| Compound | Symmetry | Theory | Bulk modulus [GPa] | experiment |
|---|---|---|---|---|
| VW2CrB6 | Amm2, orthorhombic | r2SCAN | 300 | - |
| KCd4P3 | R-3m, rhombohedral | r2SCAN+rVV10 | 47 | - |
| RhSn | P63/mmc, hexagonal | r2SCAN | 147 | - |
| TbAuCd | P-62m, hexagonal | PBE | 79 | - |
| DyPtAuIn | P42/mmc, tetragonal | PBE | 107 | - |
| NiPtAl2 | Fm-3m, cubic | PBE | 173 | - |
| ScNi4Au | F-43m, cubic | r2SCAN | 178 | - |
| Ca2BiO2(AsO4) | Cmc21 | r2SCAN | 71 | - |
| YbAuSb | P63mc, hexagonal | r2SCAN | 68 | - |
| ScMg2Si2 | P4/mmm, tetragonal | r2SCAN | 74 | - |
| ScTi2B2O | Cmmm, orthorhombic | PBE | 196 | - |
| Li2TlAlO4 | I-42m, tetragonal | r2SCAN | 87 | - |
| scheelite-type LiYbF4 | - | r2SCAN+rVV10 | 95 | - |
| BaSnF4 | P4/nmm, tetragonal | r2SCAN+rVV10 | 36 | - |
| K2HgSnTe4 | I-42m, tetragonal | r2SCAN+rVV10 | 21 | - |
| TaRh2Zn | I4/mmm, tetragonal | r2SCAN | 238 | - |
| LiAl2BrCl6 | Cc, monoclinic | r2SCAN+rVV10 | 8 | - |
| Ag2HgO2 | C2/c | r2SCAN+rVV10 | 55 | - |
| Ac2ZrS5 | Pbam | r2SCAN | 74 | - |
| cubic InP | F-43m, cubic | r2SCAN | 68 | bulk modulus 72.9 GPa |
| GdBeSi | I41md, tetragonal | r2SCAN | 94 | - |
| ZnTcF6 | R-3, rhombohedral | r2SCAN | 29 | - |
| LiEu2CuSb2 | Pmma, orthorhombic | r2SCAN | 45 | - |
| MnO(SO4) | Pnma, orthorhombic | r2SCAN+U | 95 | - |